Computed values

Within DFT-r2SCAN, BaPd2P2 (#123) is found to have an atomic volume of 20.9 Å3/atom. CuAl7As8 (#216) was studied in DFT-r2SCAN, where its atomic volume equals 22.6 Å3/atom.